Computed values

Compound & Symmetry & Functional & Volume per atom [Å³/atom] \\
\hline
Au3Zn2 & C2/m & DFT-r2SCAN & 16.0 \\